## Zr3Ni4Sb4 in I-42m, tetragonal
r2SCAN meta-GGA results
magnetic moment: 0.00 μB/atom

## PdBi2 in I4/mmm
r2SCAN+rVV10 results
magnetic moment: 0.00 μB/atom

## MnSe2O7 in R-3, rhombohedral
r2SCAN+U results
magnetic moment: 0.00 μB/atom

## PdV2Br6 in P-31m, trigonal
r2SCAN+U+rVV10 results
magnetic moment: 0.00 μB/atom

## CsBaNbSe4 in P21
DFT (PBE) results
magnetic moment: 0.00 μB/atom

## NbSeSCl2 in C2/m, monoclinic
r2SCAN+rVV10 results
magnetic moment: 0.00 μB/atom

## Sr2GdBiO6 in P2_1/c, monoclinic
r2SCAN meta-GGA results
remark: the magnetic order is undecided
magnetic moment: 0.00 μB/atom

## LiGaS2 in I-42d, tetragonal
vdW-DF3-opt2 results
magnetic moment: 0.00 μB/atom

## TlVWCl6 in P3m1, trigonal
r2SCAN+U results
magnetic moment: 0.00 μB/atom

## CsK2As in Fm-3m, cubic
r2SCAN meta-GGA results
magnetic moment: 0.00 μB/atom

## SrLaI4 in C2/c, monoclinic
r2SCAN+rVV10 results
magnetic moment: 0.00 μB/atom

## Mg2RhAu in Fm-3m, cubic
r2SCAN meta-GGA results
magnetic moment: 0.00 μB/atom

## CaThPt2Sb2 in P-4m2, tetragonal
optB86b-vdW results
magnetic moment: 0.00 μB/atom

## GdYMg2Au4 in P4/mmm, tetragonal
r2SCAN meta-GGA results
magnetic moment: 0.93 μB/atom

## Cs2AgLaCl6 in Fm-3m, cubic
r2SCAN meta-GGA results
magnetic moment: 0.00 μB/atom

## LiY2CuTe4 in R3m, rhombohedral
r2SCAN meta-GGA results
magnetic moment: 0.00 μB/atom